Calculated properties

DFT (r2SCAN) gives a W interstitial defect in Zn4SeS3 [P-43m] (chemically ordered alloy) a Bader charge on W for defect charge state q = +3 of 1.30 e, a Bader charge on W for defect charge state q = +2 of 1.01 e, a Bader charge on W for defect charge state q = +1 of 0.75 e, a Bader charge on W for defect charge state q = 0 of 0.91 e and a Bader charge on W for defect charge state q = -1 of 0.62 e.